Task: estimate the HSE result for O(N)-Y(Al) in w-aluminum nitride (charge 0, spin 1/2, about C1 symmetry, nucleus: Al with 4 N at 1.86 to 1.90 Å, 3.09 Å from the atom with the most spin) (remark: this charge is never the stable one; the isotropic part lacks core polarization).
Answer: smallest-magnitude principal component of A(²⁷Al) 32.0 MHz, intermediate-magnitude principal value of the ²⁷Al hyperfine tensor 32.2 MHz and largest-magnitude principal component of A(²⁷Al) 38.5 MHz